Computed values

| formula | space group | system | experiment | theory | workfunction [eV] |
|---|---|---|---|---|---|
| (107)-oriented Ba3Au4Sn4 surface | Immm | - | - | GGA-PBEsol | 3.6 |
| (013)-oriented Sr3Cu4Ge4 surface | Immm | - | - | r²SCAN | 3.0 |
| (211)-oriented B2 PdIn surface | - | - | - | r²SCAN | 4.5 |
| (021)-oriented Ba2Ag2Sn surface | C2/c | - | - | r2SCAN+rVV10 | 2.8 |
| Mo2BC | Cmcm | (111) surface | - | r²SCAN | 4.5 |
| (30-31)-oriented Fe3InGe2 surface | P6/mmm | - | - | r²SCAN | 4.3 |
| (123)-oriented CaFeO4 surface | I4_1/a | - | - | r²SCAN | 5.4 |
| (131)-oriented Y6N5 surface | C2/m | - | - | r²SCAN | 2.2 |
| ZrNbHgC | P-3m1 | (10-10) surface | - | r²SCAN | 3.9 |
| Sc6O5 | C2/m | (131) surface | - | r²SCAN | 2.3 |
| (01-11)-oriented LiSn2Te3 surface | P-3m1 | - | - | r2SCAN+rVV10 | 4.7 |
| (121)-oriented Ba5AlI4 surface | I4/m | - | - | r²SCAN | 2.1 |
| (10-16)-oriented YHf3N4 surface | P6_3/mmc | - | - | r²SCAN | 3.1 |
| (210)-oriented NbRhSb surface | Pnma | - | - | r²SCAN | 4.5 |
| (112)-oriented RuCu2Al7 surface | P4/mnc | - | - | r²SCAN | 4.2 |
| (113)-oriented Zr2CoGa8 surface | P4/mmm | spin-restricted | - | r²SCAN | 4.5 |
| TiMoB | Cmcm | (101) surface | - | r²SCAN | 4.5 |
| (10-13)-oriented Fe2Co3Ga surface | P-3m1 | - | - | r²SCAN | 4.6 |
| Ni | Fm-3m | (110) surface | work function 5.04 eV (fcc, single crystal, (110) face, photoemission) | r²SCAN | 4.5 |
| (10-10)-oriented Zr2Fe3Si surface | P6_3/mmc | - | - | r²SCAN | 3.9 |
| Y5Ag2Bi | I4/mcm | (102) surface | - | r²SCAN | 3.2 |
| (01-13)-oriented Y3Zr2N4 surface | P-3m1 | - | - | GGA-PBEsol | 2.6 |
| Sc5AsSe5 | C2/m | (010) surface | - | r²SCAN | 3.6 |
| (130)-oriented ZnZr6N4 surface | Cmcm | - | - | r²SCAN | 3.2 |
| (121)-oriented Ti4Al surface | Imma | - | - | r²SCAN | 4.0 |
| (201)-oriented Zr2N surface | P4_2/mnm | - | - | r²SCAN | 3.0 |
| (211)-oriented MgAg2In surface | Fm-3m | - | - | r²SCAN | 4.1 |
| (001)-oriented Sc3IrSi3 surface | Pnma | - | - | r²SCAN | 3.5 |
| (20-1)-oriented Th2Mo2C3 surface | C2/m | - | - | r²SCAN | 2.5 |
| (013)-oriented Ni2Pd surface | Immm | - | - | r²SCAN | 4.7 |
| (001)-oriented Sc5SiS4 surface | I4/m | - | - | r²SCAN | 3.1 |
| (11-2)-oriented Na13Cd2 surface | P-1 | - | - | r2SCAN+rVV10 | 2.9 |